First-principles data

With r2SCAN, we obtain for Ba3In2Sn2 (#136) a formation enthalpy of -0.70 eV atom⁻¹.
Calculations on MgTi2Se4 (Fd-3m) with r2SCAN yield a volume of 23.1 Å^3/atom.
Calculations on Ba2Mo5O6N3 (#115) with r2SCAN yield a formation enthalpy of -1.81 eV atom⁻¹.
With PBE0, we obtain for Ba3Ni2O4(PO4)2 (#12) a volume of 14.0 Å^3/atom.